At the a tunnelling model on HSE06 + SOC level, P for Si in plane 5 (site 1, with 4 Si as neighbours) at a contact of amorphous Ti0.33Si0.67 on Si, sample 1 shows a log10 of the specific contact resistivity in Ω·cm² of -9.50.